Simulation summary

- aqueous cleavage of the Si-O bond of Si(CH=CH2)(OH)2-OSiH3 (a cluster model of a low-k film or a silane's monolayer) by F⁻, 3 extra explicit H2O, [etchant] = 1 M, associative pathway: ωB97M-V/C-PCM//B3LYP-D4 (remark: this method missed its lab check) relative Gibbs energy of the pre-reactive complex (25 °C, separated reactants as zero) 11.0 kJ/mol, Gibbs energy of activation Δ‡G for TS1 measured from the isolated reactants (formation of the Si-F bond, 25 °C) 37.3 kJ/mol, ΔG_IM relative to the sum of the isolated reactants (adduct intermediate, T = 25 °C) 31.8 kJ/mol, G(TS2) − G(separated reactants) for the Si–O bond-breaking step at 25 °C 56.4 kJ/mol, G_rel of the product complex (25 °C, reference: infinitely separated reactants) 26.2 kJ/mol
- hydrolytic cleavage of the Si-Si bond of Si(SiH3)2(OH)-SiH3 in liquid water (cluster model for Si), in neat water with 6 additional explicit waters, associative route: r2SCAN-D4/SMD//B3LYP-D4 (remark: this method missed its lab check) relative Gibbs energy of the pre-reactive complex (25 °C, separated reactants as zero) 7.2 kJ/mol, G_rel of the 1st TS (Si–O formation with 2-fold H transfer, 25 °C, separated reactants as reference) 80.0 kJ/mol, Gibbs free energy of the first intermediate (adduct) relative to the separated reactants at 25 °C 74.5 kJ/mol, ΔG‡ measured from the separated reactants at 25 °C (TS2: Si–Si scission and H transfer) 84.4 kJ/mol, ΔG of the second intermediate vs. separated reactants (bond broken, new group bound to the center, 25 °C) 71.7 kJ/mol, G_rel of the product complex (25 °C, reference: infinitely separated reactants) -69.1 kJ/mol